Crystal  Symmetry  Case  Method  Ionization potential [eV]
Sr3LaP3  P213  (210) surface plane, top layer 2 Sr, then P, from the bulk band edges  r2SCAN+rVV10  3.23